Relaxed structures from a DFT study of the reaction Si2Cl6* → SiCl2SiCl3* + Cl* on Si-terminated NbSi2(10-12) precovered with 5.2 Br per nm²

They can include metastable forms and reference structures, such as a clean host or a free molecule. Learned potentials proposed many of the starting structures, and made any amorphous part.

A slab (Br8Nb27Si60), relaxed in rev-vdW-DF2 with the first 45 atoms held:
95
Lattice="14.3393 0 0 -4.658 10.7008 0 0 0 27.5" pbc="T T F"
Si 10.837 1.617 6
Si 6.56 2.243 6.037
Si -0.275 5.184 6
Si 9.787 5.81 6.037
Si 2.952 8.751 6
Si -1.325 9.377 6.037
Si 13.782 0.504 6.487
Si 2.67 4.071 6.487
Si 5.897 7.638 6.487
Nb 8.364 0.541 6.881
Si 4.105 1.081 6.863
Nb 11.592 4.108 6.881
Si 7.332 4.648 6.863
Nb 0.479 7.674 6.881
Si 10.559 8.215 6.863
Nb 0.284 2.986 7.313
Nb 3.511 6.553 7.313
Nb 6.738 10.12 7.313
Nb 1.702 0.082 7.744
Nb 4.929 3.648 7.744
Nb 8.156 7.215 7.744
Si 9.119 3.031 7.763
Si -1.993 6.598 7.763
Si 1.234 10.165 7.763
Si 12.238 1.901 8.138
Si 1.126 5.468 8.138
Si 4.353 9.035 8.138
Si 6.803 2.023 8.588
Si 2.526 2.649 8.626
Si 10.03 5.59 8.588
Si 5.753 6.216 8.626
Si -1.082 9.157 8.588
Si 8.981 9.783 8.626
Si 9.748 0.911 9.076
Si -1.364 4.478 9.076
Si 1.863 8.045 9.076
Nb 4.331 0.947 9.47
Si 0.071 1.487 9.451
Nb 7.558 4.514 9.47
Si 3.298 5.054 9.451
Nb 10.785 8.081 9.47
Si 6.525 8.621 9.451
Nb 10.589 3.393 9.901
Nb -0.523 6.96 9.901
Nb 2.704 10.526 9.901
Nb 12.014 0.504 10.288
Si 5.098 3.436 10.325
Nb 0.9 4.069 10.286
Si 8.325 7 10.324
Nb 4.124 7.629 10.283
Si -2.791 10.567 10.325
Si 8.226 2.291 10.708
Si 11.45 5.866 10.701
Si 0.335 9.431 10.704
Si 12.838 3.069 11.142
Si 1.726 6.636 11.141
Si 4.945 10.189 11.132
Si 2.688 2.414 11.24
Si 5.918 5.983 11.243
Si 9.14 9.546 11.241
Si 5.721 1.318 11.739
Si 8.961 4.885 11.745
Si -2.156 8.45 11.753
Nb 0.273 1.388 11.993
Nb 3.501 4.956 11.996
Nb 6.728 8.517 12.001
Si 10.491 1.853 12.182
Si -0.64 5.417 12.167
Si 2.595 8.994 12.179
Nb 3.348 0.214 12.437
Nb 6.579 3.781 12.439
Nb 9.811 7.344 12.437
Nb 11.233 4.381 12.829
Nb 0.118 7.94 12.833
Si 12.292 0.348 12.91
Nb 7.976 0.832 12.867
Si 1.157 3.917 12.903
Si 4.356 7.434 12.91
Si 4.21 2.768 13.12
Si 7.456 6.327 13.114
Si -3.672 9.896 13.115
Si 8.921 3.127 13.499
Si -2.193 6.676 13.502
Si 5.233 9.971 13.543
Si 1.01 10.237 13.498
Si -1.098 2.915 13.733
Si 2.057 6.399 13.738
Br 3.251 1.556 14.917
Br 6.524 5.108 14.929
Br 9.759 8.668 14.935
Br 6.763 0.504 15.343
Br 10.084 4.01 15.338
Br -1.033 7.549 15.341
Br -0.722 2.381 15.938
Br 2.463 5.882 15.942
